Calculated properties

HfSn2S3Se3 (No. 146), sheet, 2 ML
functional: r²SCAN+D3(BJ)-ATM
remark: doubtful
E_vac − E_CBM: 5.59 eV

MgSbSe2I (C2/m), (010) surface, 4.0 Å film
functional: EV93
E_vac − E_CBM: 3.43 eV

HfO2, (100) film, about 7 Å thick
functional: HSEsol
E_vac − E_CBM: 1.66 eV

Mg4MnSTe4(100) (No. 82), 14.7-Å-thick slab
functional: DFT (r2SCAN)
E_vac − E_CBM: 3.93 eV